Compound  Symmetry  Case  Functional  Remark  Result
CCCHCO* → CHCO* + C2* on Mo(110)  -  -  harmonic transition-state theory on rev-vdW-DF2  this method missed its lab check on barriers  log10 of the forward rate constant in s⁻¹ (200 °C) 5.5; log10 of the forward rate constant in s⁻¹ (300 °C) 6.8; log10 of the forward rate constant in s⁻¹ (400 °C) 7.8; log10 of the backward rate constant in s⁻¹ (300 °C, per site at unit coverages) 0.7
4H-SiC  P63mc  zinc atom occupying a carbon lattice site, 4H phase, 1×10²⁰ defects/cm³ on C h sites, +1 charge state, spin moment 3 μ_B each, excluding scattering by free carriers  PBEsol (partly with r2SCAN force constants) + T-matrix and Boltzmann transport  the same calculation in r2SCAN missed its lab check on dopants that give free carriers; leaves out scattering by the defect's spin or reorientation; from a small supercell, whose images affect the defect strongly  mean phonon-defect scattering rate from the mass change alone (2 THz) 0.34 ns⁻¹; mean phonon-defect scattering rate from the mass change alone (3 THz) 2.1 ns⁻¹; mean phonon-defect scattering rate from the mass change alone (4 THz) 9.7 ns⁻¹; mean phonon-defect scattering rate from the mass change alone (6 THz) 150 ns⁻¹; mean phonon-defect scattering rate from the mass change alone (8 THz) 92 ns⁻¹; mean phonon-defect scattering rate from the mass change alone (12 THz) 59 ns⁻¹